Calculated properties

Formula & Symmetry & System & Method & Formation energy [eV/atom] \\
\hline
Ta$_2$AgSe$_4$ & No. 194 & no spin & r2SCAN+rVV10 & -0.75 \\